crystal; case; theory; remark; result
amorphous Ga-Zn mixed oxide with a molar Ga-to-Zn ratio of 1:1; "Zn atom (neighbours O at 1.92, 2.00 and 2.06 Å; H at 1.59 Å; nearest metal Ga at 2.83 Å; 1.59 Å from the defect) at an O vacancy holding two H (charge 0; as two H on metals; the missing O was bonded to 2 Ga and 1 Zn; nearest metals Ga at 1.8 Å, Ga at 1.9 Å, Zn at 2.4 Å, Zn at 2.6 Å and Ga at 3.4 Å)"; LAK on r²SCAN geometries; "such values missed their lab check; a learned potential made the glass; includes a lasting rearrangement of the glass"; "electric quadrupole interaction constant C_Q(⁶⁷Zn) 22.4 MHz; η_Q 0.16"
amorphous oxide with a metal composition of In:Ga:Zn = 1:3:6; Zn atom (bonded to 4 O at 1.93 to 2.02 Å) (the higher in coupling of 2 such), pristine structure from quench run 7; r²SCAN with semicore states; "such values missed their lab check; a learned potential made the glass"; electric quadrupole interaction constant C_Q(⁶⁷Zn) 16.6 MHz